Simulation summary

formula; symmetry; theory; B0 [GPa]
Fe₄Pt₃Mn; Pmmm, #47; r²SCAN; 185
Ga₄As₃Bi; P4̄3m, #215; LDA; 66